DFT results

* Sc$_3$AlN (Pm-3m, no. 221): r2SCAN meta-GGA unscreened free-electron (Drude) plasma energy 3.10 eV, position of the lowest plasmon resonance 0.70 eV, onset of interband transitions 1.02 eV, optical transparency window width ΔE above the plasmon 0.33 eV, solar absorptance α$_s$ (opaque) 53 %, VLT (10 nm film) 19 %
* La$_{12}$Ni$_6$Ga (Im-3, no. 204): r2SCAN meta-GGA unscreened free-electron (Drude) plasma energy 2.13 eV, position of the lowest plasmon resonance 10.94 eV, Q$_{LSP}$ (−ε′/ε″) at 633 nm 0.40, solar absorptance α$_s$ (opaque) 37 %, VLT (10 nm film) 26 %, average interband contribution to Im(ε) in the 800–2500 nm range 51
* BaSr$_2$Sn$_6$ (P6/mmm, no. 191): r2SCAN meta-GGA unscreened free-electron (Drude) plasma energy 4.26 eV, minimum principal-axis bare plasma energy ħω_p,min 3.23 eV, position of the lowest plasmon resonance 11.16 eV, Q$_{LSP}$ (−ε′/ε″) at 633 nm 0.43, solar absorptance α$_s$ (opaque) 43 %, VLT (10 nm film) 31 %
* TaRh$_2$ (I4$_1$/amd, no. 141): r2SCAN meta-GGA unscreened free-electron (Drude) plasma energy 3.32 eV, minimum principal-axis bare plasma energy ħω_p,min 2.57 eV, position of the lowest plasmon resonance 10.29 eV, solar absorptance α$_s$ (opaque) 40 %, VLT (10 nm film) 11 %, spectral width of the indefinite-permittivity range 0.00 eV
* Ca7Ni4Sn13 (P4/m): r2SCAN meta-GGA unscreened free-electron (Drude) plasma energy 2.65 eV, minimum principal-axis bare plasma energy ħω_p,min 2.00 eV, position of the lowest plasmon resonance 13.52 eV, Q$_{LSP}$ (−ε′/ε″) at 633 nm 0.01, solar absorptance α$_s$ (opaque) 43 %, VLT (10 nm film) 22 %
* Zr$_3$Cu$_4$Zn$_4$ (Immm, no. 71): r2SCAN meta-GGA unscreened free-electron (Drude) plasma energy 4.32 eV, minimum principal-axis bare plasma energy ħω_p,min 2.47 eV, position of the lowest plasmon resonance 14.47 eV, Q$_{LSP}$ (−ε′/ε″) at 633 nm 0.48, solar absorptance α$_s$ (opaque) 37 %, VLT (10 nm film) 28 %
* ScHf$_7$Zr$_2$ (Cmmm, no. 65): r2SCAN meta-GGA unscreened free-electron (Drude) plasma energy 3.00 eV, position of the lowest plasmon resonance 16.31 eV, Q$_{LSP}$ (−ε′/ε″) at 633 nm 0.02, solar absorptance α$_s$ (opaque) 41 %, VLT (10 nm film) 23 %, spectral width of the indefinite-permittivity range 0.00 eV
* Sc$_3$PtAl$_3$Sn$_2$ (P-62m, no. 189): r2SCAN meta-GGA unscreened free-electron (Drude) plasma energy 3.30 eV, minimum principal-axis bare plasma energy ħω_p,min 2.63 eV, position of the lowest plasmon resonance 14.91 eV, solar absorptance α$_s$ (opaque) 50 %, VLT (10 nm film) 24 %, spectral width of the indefinite-permittivity range 0.00 eV
* NbNi$_3$ (Pmmn, no. 59): r2SCAN meta-GGA unscreened free-electron (Drude) plasma energy 3.50 eV, minimum principal-axis bare plasma energy ħω_p,min 2.79 eV, position of the lowest plasmon resonance 10.00 eV, solar absorptance α$_s$ (opaque) 40 %, VLT (10 nm film) 12 %, spectral width of the indefinite-permittivity range 0.00 eV
* Fe2CoNi3 (Cmmm): r2SCAN meta-GGA unscreened free-electron (Drude) plasma energy 6.72 eV, minimum principal-axis bare plasma energy ħω_p,min 6.57 eV, position of the lowest plasmon resonance 11.70 eV, Q$_{LSP}$ (−ε′/ε″) at 633 nm 0.12, solar absorptance α$_s$ (opaque) 34 %, VLT (10 nm film) 16 %
* YRhIn$_5$ (P4/mmm, no. 123): r2SCAN meta-GGA unscreened free-electron (Drude) plasma energy 4.89 eV, minimum principal-axis bare plasma energy ħω_p,min 4.14 eV, position of the lowest plasmon resonance 12.37 eV, Q$_{LSP}$ (−ε′/ε″) at 633 nm 0.05, solar absorptance α$_s$ (opaque) 39 %, VLT (10 nm film) 18 %
* BaCaAuZn (Amm2, no. 38): r2SCAN meta-GGA unscreened free-electron (Drude) plasma energy 3.49 eV, minimum principal-axis bare plasma energy ħω_p,min 2.51 eV, position of the lowest plasmon resonance 7.77 eV, Q$_{LSP}$ (−ε′/ε″) at 633 nm 0.67, solar absorptance α$_s$ (opaque) 37 %, VLT (10 nm film) 43 %
* BaTi$_2$Nb$_2$O$_6$ (P4/mmm, no. 123): r²SCAN+U unscreened free-electron (Drude) plasma energy 1.86 eV, minimum principal-axis bare plasma energy ħω_p,min 0.80 eV, position of the lowest plasmon resonance 0.99 eV, optical transparency window width ΔE above the plasmon 0.00 eV, solar absorptance α$_s$ (opaque) 60 %, VLT (10 nm film) 36 %
* HfZr$_2$NiRu$_2$Al$_3$ (Amm2, no. 38): r2SCAN meta-GGA unscreened free-electron (Drude) plasma energy 3.31 eV, minimum principal-axis bare plasma energy ħω_p,min 2.18 eV, position of the lowest plasmon resonance 16.91 eV, solar absorptance α$_s$ (opaque) 42 %, VLT (10 nm film) 19 %, spectral width of the indefinite-permittivity range 0.00 eV
* PdGeTe (Pca2$_1$, no. 29): r2SCAN meta-GGA unscreened free-electron (Drude) plasma energy 1.64 eV, minimum principal-axis bare plasma energy ħω_p,min 1.53 eV, position of the lowest plasmon resonance 17.66 eV, solar absorptance α$_s$ (opaque) 42 %, VLT (10 nm film) 15 %, spectral width of the indefinite-permittivity range 0.00 eV
* Cm2Sb (I4/mmm): r²SCAN+rVV10 unscreened free-electron (Drude) plasma energy 3.27 eV, minimum principal-axis bare plasma energy ħω_p,min 2.36 eV, position of the lowest plasmon resonance 13.54 eV, solar absorptance α$_s$ (opaque) 54 %, VLT (10 nm film) 35 %, spectral width of the indefinite-permittivity range 0.00 eV
* CaNi2B (P6222): r2SCAN meta-GGA unscreened free-electron (Drude) plasma energy 2.57 eV, minimum principal-axis bare plasma energy ħω_p,min 2.32 eV, position of the lowest plasmon resonance 11.28 eV, Q$_{LSP}$ (−ε′/ε″) at 633 nm 0.36, solar absorptance α$_s$ (opaque) 39 %, VLT (10 nm film) 27 %
* BaPtGe$_3$ (I4mm, no. 107): r2SCAN meta-GGA unscreened free-electron (Drude) plasma energy 4.66 eV, minimum principal-axis bare plasma energy ħω_p,min 3.99 eV, position of the lowest plasmon resonance 12.95 eV, solar absorptance α$_s$ (opaque) 43 %, VLT (10 nm film) 26 %, spectral width of the indefinite-permittivity range 0.00 eV
* In$_3$Se$_4$ (C2/m, no. 12): r²SCAN+rVV10 unscreened free-electron (Drude) plasma energy 2.74 eV, minimum principal-axis bare plasma energy ħω_p,min 1.49 eV, position of the lowest plasmon resonance 1.04 eV, onset of interband transitions 0.38 eV, optical transparency window width ΔE above the plasmon 0.24 eV, solar absorptance α$_s$ (opaque) 67 %
* Ni$_2$IrCu$_2$Zn$_2$ (C2/m, no. 12): r2SCAN meta-GGA unscreened free-electron (Drude) plasma energy 4.27 eV, minimum principal-axis bare plasma energy ħω_p,min 3.43 eV, position of the lowest plasmon resonance 14.45 eV, Q$_{LSP}$ (−ε′/ε″) at 633 nm 0.43, solar absorptance α$_s$ (opaque) 34 %, VLT (10 nm film) 21 %
* NiPt$_3$B$_2$ (C2/m, no. 12): r2SCAN meta-GGA unscreened free-electron (Drude) plasma energy 5.58 eV, minimum principal-axis bare plasma energy ħω_p,min 5.40 eV, position of the lowest plasmon resonance 21.03 eV, Q$_{LSP}$ (−ε′/ε″) at 633 nm 0.25, solar absorptance α$_s$ (opaque) 39 %, VLT (10 nm film) 28 %
* Ag$_2$Ga$_3$Al$_4$ (C2/m, no. 12): r2SCAN meta-GGA unscreened free-electron (Drude) plasma energy 8.22 eV, minimum principal-axis bare plasma energy ħω_p,min 7.48 eV, position of the lowest plasmon resonance 14.18 eV, Q$_{LSP}$ (−ε′/ε″) at 633 nm 1.4, solar absorptance α$_s$ (opaque) 15 %, VLT (10 nm film) 11 %
* Zr$_4$AgIn$_5$ (P4/mmm, no. 123): r2SCAN meta-GGA unscreened free-electron (Drude) plasma energy 4.46 eV, minimum principal-axis bare plasma energy ħω_p,min 3.34 eV, position of the lowest plasmon resonance 14.02 eV, solar absorptance α$_s$ (opaque) 46 %, VLT (10 nm film) 23 %, spectral width of the indefinite-permittivity range 0.00 eV
* Mg$_2$TiFeRh$_4$ (P4/mmm, no. 123): r2SCAN meta-GGA unscreened free-electron (Drude) plasma energy 3.44 eV, minimum principal-axis bare plasma energy ħω_p,min 3.23 eV, position of the lowest plasmon resonance 16.20 eV, solar absorptance α$_s$ (opaque) 42 %, VLT (10 nm film) 16 %, spectral width of the indefinite-permittivity range 0.00 eV
* Hf$_2$Rh$_3$Sn (P-3m1, no. 164): r2SCAN meta-GGA unscreened free-electron (Drude) plasma energy 3.79 eV, minimum principal-axis bare plasma energy ħω_p,min 3.70 eV, position of the lowest plasmon resonance 13.68 eV, solar absorptance α$_s$ (opaque) 51 %, VLT (10 nm film) 35 %, spectral width of the indefinite-permittivity range 0.00 eV
* Ba$_2$Pt$_4$AgGe$_3$ (P-4m2, no. 115): r2SCAN meta-GGA unscreened free-electron (Drude) plasma energy 4.14 eV, minimum principal-axis bare plasma energy ħω_p,min 3.04 eV, position of the lowest plasmon resonance 12.22 eV, Q$_{LSP}$ (−ε′/ε″) at 633 nm 0.12, solar absorptance α$_s$ (opaque) 43 %, VLT (10 nm film) 33 %
* Hf$_4$C$_2$SbS (P-6m2, no. 187): r2SCAN meta-GGA unscreened free-electron (Drude) plasma energy 3.93 eV, minimum principal-axis bare plasma energy ħω_p,min 2.19 eV, position of the lowest plasmon resonance 20.13 eV, Q$_{LSP}$ (−ε′/ε″) at 633 nm 0.29, solar absorptance α$_s$ (opaque) 44 %, VLT (10 nm film) 34 %
* SrLaPt8B2 (P6/mmm): r2SCAN meta-GGA unscreened free-electron (Drude) plasma energy 3.76 eV, minimum principal-axis bare plasma energy ħω_p,min 2.86 eV, position of the lowest plasmon resonance 10.47 eV, Q$_{LSP}$ (−ε′/ε″) at 633 nm 0.15, solar absorptance α$_s$ (opaque) 40 %, VLT (10 nm film) 23 %
* La$_2$NiRu (Amm2, no. 38): r2SCAN meta-GGA unscreened free-electron (Drude) plasma energy 2.48 eV, minimum principal-axis bare plasma energy ħω_p,min 1.77 eV, position of the lowest plasmon resonance 10.18 eV, Q$_{LSP}$ (−ε′/ε″) at 633 nm 0.15, solar absorptance α$_s$ (opaque) 38 %, VLT (10 nm film) 17 %
* Ti2VAl (P4/mmm): r2SCAN meta-GGA unscreened free-electron (Drude) plasma energy 2.80 eV, minimum principal-axis bare plasma energy ħω_p,min 2.31 eV, position of the lowest plasmon resonance 16.71 eV, solar absorptance α$_s$ (opaque) 45 %, VLT (10 nm film) 17 %, spectral width of the indefinite-permittivity range 0.00 eV
* YCu$_4$P$_3$ (P4/mmm, no. 123): r2SCAN meta-GGA unscreened free-electron (Drude) plasma energy 3.33 eV, minimum principal-axis bare plasma energy ħω_p,min 3.01 eV, position of the lowest plasmon resonance 18.19 eV, solar absorptance α$_s$ (opaque) 51 %, VLT (10 nm film) 26 %, spectral width of the indefinite-permittivity range 0.00 eV
* BaZn$_3$ (P6$_3$/mmc, no. 194): r2SCAN meta-GGA unscreened free-electron (Drude) plasma energy 3.51 eV, minimum principal-axis bare plasma energy ħω_p,min 1.55 eV, position of the lowest plasmon resonance 9.09 eV, solar absorptance α$_s$ (opaque) 42 %, VLT (10 nm film) 20 %, spectral width of the indefinite-permittivity range 0.15 eV